Calculations on an atomically thin sheet of GeO [Imm2, no. 44] (4 layers) with rVV10 yield an electron affinity χ of 3.3 eV.
Calculations on a neutral Ge vacancy defect (site 1 of 2) in GeI2 [R-3m, no. 166] (36-atom cell) with r2SCAN+rVV10 yield an average outward movement of the atoms coordinating the defect site of -0.038 Å and a largest displacement magnitude among host-lattice atoms of 0.101 Å.
Calculations on Al4NbRuTi2 [Pmmm, no. 47] with r2SCAN+SOC yield a mean density of states in a window of roughly ±0.4 eV centred on EF of 0.605 states/eV per atom.
Calculations on a neutral Ag vacancy defect in Ag2Ba4Ga [R-3m, no. 166] (28-atom cell) with hybrid DFT (HSE06) yield a mean density of states in a window of roughly ±0.4 eV centred on EF of 0.678 states/eV per atom.
Calculations on a Pb-on-Sn substitution in Bi2SnZn [I-42d, no. 122] (1 in 8) with DFT-PBEsol yield a ΔE_sub of 0.3 eV.
Calculations on the (11-20) surface of Ba2Ga3Si [P-6m2] (8.6 Å film) with hybrid DFT (HSE06) yield an electron work function of 3.1 eV.
With DFT (r2SCAN), we obtain for Hf5ZrB3N2 [P1] an average bond length from Hf to its 5 closest atoms of 2.335 Å.
With DFT (r2SCAN), we obtain for the (001) surface of LaTaO4 [I41/a] (8.6 Å film) an ionisation energy of 7.1 eV.
Calculations on a Zr-on-Cu substitution in delafossite CuGaO2 [R-3m, no. 166] (7.69% Zr) with DFT-PBEsol yield a total spin moment ms of the cell of 1.002 μB.
Calculations on Cd substituting for Ag in AgGaPtO4 [Imma] (1 in 4) with DFT-PBEsol (remark: doubtful) yield a total spin moment ms of the cell of 0.162 μB and a largest on-site spin moment of 0.039 μB.
With hybrid DFT (HSE06), we obtain for a neutral H interstitial in Ca4HfNb3N8 [R-3m] (32-atom cell, from the pure elements) (remark: doubtful: it includes the strain energy of another functional's geometry) a formation enthalpy of 1.1 eV.
Calculations on a Fe-on-Ni substitution in Ni2PdSc3 [P4/mmm, no. 123] (1 in 8) with AM05 (remark: doubtful: it includes the strain energy of another functional's geometry) yield a ΔE_sub of 0.7 eV.
Calculations on a Sc-on-vanadium substitution in Se8TaV2W [Imm2, no. 44] (1 in 4) with HSE06+D3(BJ) yield a total spin moment ms of the cell of 3.739 μB and a largest on-site spin moment of 1.228 μB.
With DFT (r2SCAN), we obtain for neutral antisite In on the Zn sublattice in In5Rh2Zn [P42/m, no. 84] (32-atom cell) an average outward movement of the atoms coordinating the defect site of 0.045 Å and a largest displacement magnitude among host-lattice atoms of 0.143 Å.
Experimentally, undoped Mo3Se4 (Chevrel phase, R-3) has a band gap of 0 eV (a metal, no gap). Calculations on Te substituting for Se (3-fold site) in Mo3Se4 [R-3] (1 in 16) with CAM-B3LYP (remark: doubtful: the cell isn't fully relaxed) yield a calculated max. energy gap near EF of 2.602 eV and a calculated occupied-unoccupied gap of 2.602 eV.
Calculations on a neutral Se vacancy defect (site 1 of 4) in CrRbSe4Sn [Pm, no. 6] (28-atom cell) with DFT (r2SCAN) yield an average outward movement of the atoms coordinating the defect site of 0.083 Å and a largest displacement magnitude among host-lattice atoms of 1.825 Å.
Calculations on Al2As3In2P [Cmm2, no. 35] with HSE12 yield a volume of 25 Å³/atom.
Calculations on stannite Ag2CdGeSe4 with PET-OMAD-S (machine-learned potential) yield a G_VRH of 14.41 GPa, a VRH Young's modulus of 39.67 GPa, a single-crystal elastic constant C11 of 64.54 GPa, a single-crystal elastic constant C12 of 48.45 GPa, a single-crystal elastic constant C13 of 47.14 GPa and a single-crystal elastic constant C33 of 67.70 GPa.
With SevenNet-l3i5 (machine-learned potential), we obtain for Fe substituting for Cu (site 1 of 2) in AgCu6In [P-6m2] (1 in 18) a ΔE_sub of 0.6 eV.
With r2SCAN+SOC, we obtain for a neutral Cu vacancy defect in CuO5RuSr [C2/c, no. 15] (32-atom cell, from the pure elements) (remark: doubtful: it includes the strain energy of another functional's geometry) a formation enthalpy of 2.3 eV.
Calculations on the (10-10) surface of C3HfZr2 [P-3m1, no. 164] (5.7 Å film) with r2SCAN+rVV10+SOC yield an electron work function of 3.8 eV.
Calculations on the (1 1 0) surface of BaCa2Mg [P4/mmm, no. 123] (8.3 Å film) with DFT-PBEsol yield a surface energy γ of 0.4 J m⁻².
Calculations on a neutral Zn-on-Cr antisite in MnZnCr4S8 [F-43m] (28-atom cell) with DFT-PBEsol (remark: doubtful: the moment doesn't fit the electron count, so bands are partly filled on this k-mesh) yield a calculated occupied-unoccupied gap of 0.000 eV and a calculated max. energy gap near EF of 0.285 eV.
With DFT-PBEsol, we obtain for Ir5Mo [C2/m, no. 12] a θD from the mean sound velocity of 459.1 K.